Simulation summary

At the DFT-r2SCAN level, the (11$\bar{2}$1) Hf$_2$Ta$_2$Al$_3$ surface in P6/mmm, No. 191 shows a surface energy of 2.24 J/m2.

At the DFT-r2SCAN level, SrLaMgTaO6 in Pc shows a bulk modulus of 149 GPa.

At the AFQMC on the volume (with the RPA's size correction) level, Al$_4$GeO$_8$ in C2/m, No. 12 shows a bulk modulus by AFQMC of 183 GPa, a volume by AFQMC of 9.95 Å³ per atom and a correction by AFQMC to the volume of 0.7 %.

According to AFQMC on cohesion (against r2SCAN), In$_3$AlF$_6$ in Immm, No. 71 has a correction by AFQMC to the cohesive energy of 0.04 eV per atom.

According to DFT-r2SCAN, Cu$_2$Cr$_3$SbS$_8$ in R$\bar{3}$m, No. 166 has a shear modulus of 48 GPa and a Young's modulus of 124 GPa.

According to DFT-r2SCAN, the (021) Rb$_2$KAlO$_3$ surface in C2/m, No. 12 has a surface energy of 0.44 J/m2.

At the HSE06, on r2SCAN+rVV10's cells level, Ho3ScO6 in R-3 (remark: 4f levels left out) shows a HSE06 gap's slope with pressure of 33.9 meV per GPa and a HSE06 gap's slope with the logarithm of the volume of -5.64 eV.

At the r2SCAN+rVV10 level, Nd$_2$NiSb$_2$ in P6$_3$mc, No. 186 shows a density of 7.49 g/cm³, an energy above competing phases of 39 meV/atom and a states at Fermi level of 0.20 per eV per atom.